Simulation summary

## bare RuAl(110), surface Ru atom (bonded to 6 Al and 4 Ru, and to F and B of the adsorbate; 0.1 Å above the adsorbate-free surface's top heavy atom; one of 2 alike) beside intact adsorbed BF3, coverage 1.00 per nm²
r2SCAN+rVV10 results
minimum Ru–Al bond length: 2.57 Å
distance from Ru to its farthest bonded Al neighbor: 2.62 Å
shortest Ru–Ru bond length: 2.97 Å
max. Ru-Ru bond distance: 3.02 Å
bond length between surface Ru and adsorbate F: 2.41 Å
bond length between surface Ru and adsorbate B: 2.44 Å